First-principles data

With HISS, we obtain for a missing O atom with added N near the SiO$_2$/Si(001) interface (model 3) (0.4 Å into the amorphous SiO2 from interface 1) (remark: one site in one model; the defect moves or rebonds away from this site; not checked against measurements) a ΔE$_{pass}$ (molecular N$_2$ reference, E$_F$ at Si midgap, negative if exothermic) of -1.83 eV and a ΔE$_{rxn}$ for passivation (NH$_3$ in, 3/2 H$_2$ out, E$_F$ at Si midgap, neg. = exothermic) of -0.61 eV.